Computed values

Y2Fe4Si3Ge (space group Amm2) by DFT-PBEsol => Si–neighbour distance averaged over the 5 closest atoms 2.300 Å